Calculations on Sb2RuFeO6 in R3 with PBEsol yield a computed bandgap energy of 0.00 eV. With vdW-DF, we obtain for Li4Sc2BiSbS8 in P-1 a computed bandgap energy of 1.50 eV.